Computed values

gaseous IrCl, name: iridium monochloride; B2GP-PLYP-D3(BJ)//ωB97X-D3(BJ) (remark: not checked against measurements); IP_ad 9.09 eV
gaseous Rh(CO)3(NO), name: tricarbonyl(nitrosyl)rhodium; ωB97M-V//ωB97X-D3(BJ) (remark: not checked against measurements; far from the other functionals); IP_ad 7.26 eV
gaseous GaEt2Cl, name: chlorodiethylgallium; CCSD(T)//ωB97X-D3(BJ) (remark: not checked against measurements); IP_ad 8.85 eV; AEA 0.50 eV; vertical photodetachment energy of the anion 1.49 eV
gaseous La(OH), name: hydroxolanthanum; r2SCAN-D4//ωB97X-D3(BJ) (remark: not checked against measurements); IP_ad 5.33 eV; E(neutral) − E(anion) with both at the neutral equilibrium geometry 0.48 eV; AEA 0.49 eV; vertical photodetachment energy of the anion 0.57 eV
gaseous Si2, name: disilicon; PBE0-D3(BJ)//ωB97X-D3(BJ); IP_ad 7.85 eV
gaseous SF4CF3; ωB97M-V//ωB97X-D3(BJ) (remark: not checked against measurements); adiabatic IP (cation fragments into a weakly bound complex) 6.55 eV
gaseous Al(iPr)Cl, name: chloro(isopropyl)aluminium; PBE0-D3(BJ)//ωB97X-D3(BJ); IP_ad 6.83 eV
gaseous WO(NH2), name: amidooxotungsten; ωB97M-V//ωB97X-D3(BJ) (remark: not checked against measurements; a ground state's spin is unsure); IP_ad 7.70 eV; AEA 1.34 eV; vertical photodetachment energy of the anion 1.41 eV